## Cu$_2$S$_2$Se$_2$SiZn (110) [C2, #5], terminated by half a layer of Zn, with Se beneath, from the bulk band edges
HSE06 hybrid DFT results
valence band maximum below the vacuum level: 5.6 eV

## MgO$_4$Sc$_2$ (111) [Fd$\bar{3}$m, #227], terminated by half a layer of Sc, with Mg beneath, from the bulk band edges
HSE06 hybrid DFT results
valence band maximum below the vacuum level: 5.2 eV